Calculated properties

formula	system	functional	result
the first transition state in the aqueous cleavage of the In-As bond of In(OH)2(H2O)-AsH2 (a cluster model of InAs) by HF	2 further explicit waters, etchant at 1 mol/L, a path on which the metal first binds the new group; at this point: In-F forms	B3LYP-D4/C-PCM	d(In–As) for the bond to the leaving group 2.580 Å; imaginary frequency magnitude 104 1/cm; bond-forming In–F distance 2.631 Å; angle of the bond being formed to the leaving-group bond 87 °
first transition state in the aqueous oxidation of the In-As bond of In(OH)2(H2O)-AsH2 (a cluster model of InAs) by H2O2 with H3O⁺	3 further explicit waters, etchant at 1 mol/L, its parts already together, multistep oxidation; at this point: As-O forms and O-O breaks	B3LYP-D4/C-PCM	d(In–As) for the bond to the leaving group 2.617 Å; imaginary frequency magnitude 514 1/cm